DFT results

Task: estimate the GGA-PBEsol result for Al₂GaIn₃N₆ in P3m1.
Answer: unit-cell edge length a 3.324 Å and unit cell dimension c 16.39 Å